Simulation summary

PBEsol + spin-orbit coupling + Landauer transport gives N at the asymmetric 52.2° grain boundary (3 -4 0)/(2 -11 10) (Σ75) in fcc Ir (lowest arrangement found, 3.61 solute atoms per nm²) (remark: the same calculation in r2SCAN missed its lab check on pure metals' clean boundaries; the solute changed the boundary's structure) a solute-induced increase in specific grain boundary resistance of 0.119 fΩ m², an ASR (area-specific resistance) of 0.731 fΩ m², an average probability that an electron coming from the (3 -4 0) grain is reflected of 58.8 %, an average probability that an electron coming from the (2 -11 10) grain is reflected of 58.3 % and a Landauer–Büttiker conductance per unit area of 0.8012 ×10¹⁵ S/m². r2SCAN + Landauer transport gives S at the Σ9 (114)[1-10] symmetric tilt grain boundary in bcc W (solute in interstitial positions, 2.35 per nm² of boundary area) (remark: this method missed its lab check on pure metals' clean boundaries; may not be converged) a solute-induced increase in specific grain boundary resistance of 0.28 fΩ m², an ASR (area-specific resistance) of 1.60 fΩ m², a 1 − T̄ (T̄ = mean electron transmission probability) of 58.2 % and a Landauer–Büttiker conductance per unit area of 0.3634 ×10¹⁵ S/m².